Si2H6 adsorbed on α-cristobalite SiO2(101) with 4.9 F per nm², coverage 0.61 per nm², intact | r2SCAN+rVV10 | smallest interatomic distance between non-bonded adsorbate Si and surface O atoms 3.47 Å | largest change in Si-Si bond length on adsorption 0.003 Å | largest Δd(Si-H) on adsorption 0.003 Å